Task: estimate the LAK ΔSCF on r2SCAN geometries result for a Zn atom (neighbours O at 1.91, 1.92, 2.01 and 2.04 Å; nearest metal Zn at 2.73 Å; 3.79 Å from the defect) at interstitial H (charge +1; as a hydroxyl; nearest metals Ga at 2.4 Å, Ga at 2.5 Å, Zn at 2.8 Å, Zn at 2.9 Å and Zn at 3.3 Å) in amorphous Ga-Zn oxide (Ga:Zn = 2:1) (remark: not checked against measurements; a learned potential made the glass; includes a lasting rearrangement of the glass; without the cell's charged background, about 0.2 eV higher per unit of positive charge).
Answer: E_B(Zn 2p) − ⟨E_B(Zn 2p, defect-free film)⟩ -0.11 eV

Q: What does PBE0-D3(BJ)//ωB97X-D3(BJ) give for gaseous SiH2(AsH3) (name: (arsine)dihydridosilicon) (remark: not checked against measurements)?
A: The first vertical ionization energy is 7.96 eV and the IP_ad (cation rearranges during geometry optimization) is 7.12 eV.

Task: estimate the r2SCAN meta-GGA result for the (Si_Ga–Li_Zn) defect complex in ZnGaInO₄ (space group P2/m) (Ga and Zn ordered in rows, charge 0, C1 symmetry, atom: the defect's Si, with 4 O as neighbours).
Answer: on-site force constant along the stiffest axis (all other atoms fixed) 45.2 eV/Å², on-site force constant along the intermediate principal axis (all other atoms fixed) 42.1 eV/Å² and smallest eigenvalue of the on-site force-constant matrix with all other atoms held fixed 28.1 eV/Å²

Q: What does ωB97M-V//ωB97X-D3(BJ) give for gaseous WF5(OH) (name: pentafluoro(hydroxo)tungsten)?
A: The W 5d character of the excess-electron orbital in the relaxed anion is 67 %, the F 2p character of the excess-electron orbital in the relaxed anion is 21 %, the residual weight of the relaxed anion's extra-electron orbital after projecting out the occupied free-atom shells is 6 % and the root-mean-square radius of the excess electron's orbital at the optimized anion geometry is 1.4 Å.

Q: What does r2SCAN+rVV10 give for a loss peak (mostly the O-H stretch of hydrogen-bonded OH bonded to Si; the higher in wavenumber of 2 such) in the infrared difference spectrum (after less before, reacting groups only, field normal to the surface, 20 cm-1 line width) of the step O-H* + O-SiMe2(NMe2)* → (O)2SiMe2* + HNMe2 (earlier: SiMe2(NMe2)2 binds at O-H and loses NMe2 as HNMe2) on a-SiO₂ terminated by OH at an areal density of 4.1 nm⁻² (simulation cell of 1.5 nm²) (remark: not checked against measurements; one small patch, and a learned potential made the glass; the product may have lower forms)?
A: The decrease in IR intensity per cell (single-line equivalent, matched by peak height) is 30 km/mol.

Q: What does ωB97X-D3(BJ) give for gaseous MoO2Br⁻ (triplet, anion of: bromodioxomolybdenum) (remark: a ground state's spin is unsure)?
A: The molybdenum–oxygen distance (centre to ligand) is 1.720 Å, the r(Mo-Br) is 2.533 Å, the Br–Mo–O angle is 118 degrees and the O–Mo–O valence angle is 124 degrees.

Task: estimate the r2SCAN meta-GGA result for the substitutional In-Pt pair (both on Ag sites) in Ag (space group Fm-3m) (supercell with 108 lattice sites) (remark: not checked against measurements; only an order of magnitude, with no vibrational entropy).
Answer: log₁₀ K_eq for the pairing reaction X + Y ⇌ XY at 100 °C (dilute limit, concentrations normalized per host atom) 2.8 and log₁₀ K_eq for the pairing reaction X + Y ⇌ XY at 400 °C (dilute limit, concentrations normalized per host atom) 2.0

Q: What does r2SCAN meta-GGA give for Mo on Co's site next to a vacancy of Co in fluorite-type CoSi2 (space group Fm-3m) (in the lowest form on its migration path) (remark: not checked against measurements)?
A: The V_rel is 6.2 Å³.